Computed values

## N vacancy in the interfacial region of pseudomorphic Al0.25Ga0.75N on GaN(0001), 1.6 Å into the GaN from interface 1, the Ga face, (0001), of GaN against Al0.25Ga0.75N, at a site bonded to 4 Ga
TASK results
remark: one site in one model; shallow levels aren't counted
stable charge state q at EF = EV (GaN): 1 e
equilibrium charge state with EF at the conduction band edge of GaN: -1 e

## near-interface Ga dangling bond backed by three N, SiO2 on the polar faces of GaN, 0.6 Å into the GaN from interface 1, the Ga face, (0001), of GaN against SiO2
HISS results
remark: one site in one model; shallow levels aren't counted
stable charge state q at EF = EV (GaN): 1 e
equilibrium charge state with EF at the conduction band edge of GaN: 0.00 e

## H interstitial defect near the Al2O3–GaN(0001) interface, 5.1 Å into the GaN from interface 2, the N face, (000-1), of GaN against Al2O3, bonded to 1 N at charge +1, bonded to 3 Ga at charge -1
DFT (r2SCAN) results
remark: one site in one model; shallow levels aren't counted
stable charge state q at EF = EV (GaN): 1 e
equilibrium charge state with EF at the conduction band edge of GaN: -1 e